the reaction C2* → 2 C* on Si-terminated TaSi2(10-12) by harmonic transition-state theory on r²SCAN+rVV10//rev-vdW-DF2 (remark: the same calculation in rev-vdW-DF2 missed its lab check on barriers; the saddle has no imaginary mode on a rigid slab) => lg(k_fwd/s⁻¹) at 200 °C -0.1, lg(k_fwd/s⁻¹) at 300 °C 2.2, lg(k_fwd/s⁻¹) at 400 °C 3.9
NH2(ads) → NH(ads) + H(ads) on Si-terminated NbSi2(10-12) by harmonic transition-state theory on rev-vdW-DF2 (remark: this method missed its lab check on barriers; the surface itself rearranges) => lg(k_fwd/s⁻¹) at 200 °C 1.2, lg(k_fwd/s⁻¹) at 300 °C 3.3, lg(k_fwd/s⁻¹) at 400 °C 4.7, base-10 logarithm of the per-site reverse rate constant in s⁻¹ at 300 °C and unit coverages 0.5
the reaction Ru(CH2CHCHCH2)(PhEt)* + O* → Ru(cyclo[C(CHCH3)CHCHCHCHCH])(CH2CHCHCH2)* + OH* on Ru(10-11), PhEt: ethylbenzene by harmonic transition-state theory on optB88-vdW//rev-vdW-DF2 (remark: the same calculation in rev-vdW-DF2 missed its lab check on barriers; the barrier may be far too high, as the path may not begin at the reactant's lowest pose) => log10 k_fwd (s⁻¹ per site, unit coverages) at 200 °C -2.2, log10 k_fwd (s⁻¹ per site, unit coverages) at 300 °C 0.4, log10 k_fwd (s⁻¹ per site, unit coverages) at 400 °C 2.3
cleavage of oxygen from surface-bound MoO2Cl2, with MoOCl2 and O both staying adsorbed, on tetragonal MoSi2(112) terminated by silicon by harmonic transition-state theory on RPBE//rev-vdW-DF2 => lg(k_fwd/s⁻¹) at 200 °C 7.5, lg(k_fwd/s⁻¹) at 300 °C 8.4, lg(k_fwd/s⁻¹) at 400 °C 9.1, base-10 logarithm of the per-site reverse rate constant in s⁻¹ at 300 °C and unit coverages 5.5, common logarithm of the reaction probability per molecule striking the surface from the gas at 300 °C 0.0
conversion of adsorbed Ti(N(CH3)2)2Cl2 and Al(C2H5)2 species into adsorbed Ti(N(CH3)2)2Cl and Al(C2H5)2Cl species on Al3Ti(110) with Al termination by harmonic transition-state theory on RPBE//rev-vdW-DF2 => log10 k_fwd (s⁻¹ per site, unit coverages) at 200 °C 4.5, log10 k_fwd (s⁻¹ per site, unit coverages) at 300 °C 5.9, log10 k_fwd (s⁻¹ per site, unit coverages) at 400 °C 6.8, base-10 logarithm of the per-site reverse rate constant in s⁻¹ at 300 °C and unit coverages 3.6
BH* → B* + H* on F-precovered Rh(111) (13.9 F/nm²), A = 1.01 nm² by harmonic transition-state theory on r²SCAN+rVV10//rev-vdW-DF2 (remark: the same calculation in rev-vdW-DF2 missed its lab check on clean surfaces' barriers; an adsorbed state may be short-lived; only an estimate, as no saddle converged; the slab's lower magnetic state isn't used) => lg(k_fwd/s⁻¹) at 200 °C -6.7, lg(k_fwd/s⁻¹) at 300 °C -3.3, lg(k_fwd/s⁻¹) at 400 °C -0.8
reaction NiCp(NO)* → Ni(NO)* + (Cp)* on Ni/Si-terminated NiSi(111) by harmonic transition-state theory on r²SCAN+rVV10//rev-vdW-DF2 (remark: the same calculation in rev-vdW-DF2 missed its lab check on barriers; DFT didn't follow the whole path) => lg(k_fwd/s⁻¹) at 200 °C -0.2, lg(k_fwd/s⁻¹) at 300 °C 2.0, lg(k_fwd/s⁻¹) at 400 °C 3.6, base-10 logarithm of the per-site reverse rate constant in s⁻¹ at 300 °C and unit coverages -2.4, common logarithm of the reaction probability per molecule striking the surface from the gas at 300 °C 0.0
the reaction TiF* + H* → Ti* + HF* on Si-terminated C49-TiSi2(021) (axes a < c < b) by harmonic transition-state theory on RPBE//rev-vdW-DF2 (remark: only an estimate, as no saddle converged) => log10 k_fwd (s⁻¹ per site, unit coverages) at 200 °C -17.6, log10 k_fwd (s⁻¹ per site, unit coverages) at 300 °C -12.3, log10 k_fwd (s⁻¹ per site, unit coverages) at 400 °C -8.6, base-10 logarithm of the per-site reverse rate constant in s⁻¹ at 300 °C and unit coverages 7.1
elementary step CHC(C)O* + O* → CC(C)O* + OH* on Mo(111) by harmonic transition-state theory on rev-vdW-DF2 (remark: this method missed its lab check on barriers) => log10 k_fwd (s⁻¹ per site, unit coverages) at 200 °C -5.1, log10 k_fwd (s⁻¹ per site, unit coverages) at 300 °C -1.9, log10 k_fwd (s⁻¹ per site, unit coverages) at 400 °C 0.4, base-10 logarithm of the per-site reverse rate constant in s⁻¹ at 300 °C and unit coverages 6.6
bond-breaking step that turns adsorbed COOH into adsorbed CO2 plus hydrogen adatom on Al/Ni-terminated NiAl(110) by harmonic transition-state theory on r²SCAN+rVV10//rev-vdW-DF2 (remark: the same calculation in rev-vdW-DF2 missed its lab check on barriers) => lg(k_fwd/s⁻¹) at 200 °C 4.4, lg(k_fwd/s⁻¹) at 300 °C 5.8, lg(k_fwd/s⁻¹) at 400 °C 6.8, base-10 logarithm of the per-site reverse rate constant in s⁻¹ at 300 °C and unit coverages 0.6
reaction SiClI3(a) → SiI3(a) + Cl(a) on RhSi(011) in the MnP structure with Si termination (axes b < a < c) by harmonic transition-state theory on RPBE//rev-vdW-DF2 (remark: the path may rise further; only an estimate, as no saddle converged; a reactant or product has no intact minimum; the reactant is unbound in this method, so this means little) => lg(k_fwd/s⁻¹) at 200 °C 12.2, lg(k_fwd/s⁻¹) at 300 °C 12.2, lg(k_fwd/s⁻¹) at 400 °C 12.3
the reaction AlF* → Al* + F* on Al-terminated γ-TiAl(110) by harmonic transition-state theory on rev-vdW-DF2 (remark: this method missed its lab check on barriers; the saddle has no imaginary mode on a rigid slab) => lg(k_fwd/s⁻¹) at 200 °C 3.1, lg(k_fwd/s⁻¹) at 300 °C 4.7, lg(k_fwd/s⁻¹) at 400 °C 5.9, base-10 logarithm of the per-site reverse rate constant in s⁻¹ at 300 °C and unit coverages 12.0, common logarithm of the reaction probability per molecule striking the surface from the gas at 300 °C 0.0